Simulation summary

α-cristobalite SiO2(101) with 4.9 single silanols per nm², loss peak (mostly the O-H stretch of OH bonded to Hf; the lower in wavenumber of 2 such) in the infrared difference spectrum (after less before, reacting groups only, field normal to the surface, 20 cm-1 line width) of the step Hf-O-H* + SiH3(NiPr2) → Hf-O-SiH3* + HNiPr2 (earlier: HfCl4 binds at O-H and loses Cl as HCl, then H2O replaces the grafted group's Cl with OH, releasing HCl (three times)), 1.6 nm² cell; r2SCAN+rVV10 (remark: not checked against measurements; the product may have lower forms); IR band strength lost per cell, taken as that of one line with the same peak amplitude: 9.2 km/mol